Q: What does HSE06 on r2SCAN geometries give for a Zn atom (bonded to 5 O; to 4 O without the defect; 2.48 Å from the defect) at interstitial H (charge -1; as a hydroxyl; nearest metals Zn at 2.3 Å, Zn at 2.5 Å, Ga at 2.6 Å, Zn at 2.6 Å and Ga at 2.7 Å) in InGaZnO₄ with an amorphous structure (remark: such values missed their lab check; a learned potential made the glass; metals trap two of the electrons, and in HSE06 such forms are almost never as stable as charge +1)?
A: The ⁶⁷Zn NMR quadrupolar coupling parameter C_Q is 17.7 MHz.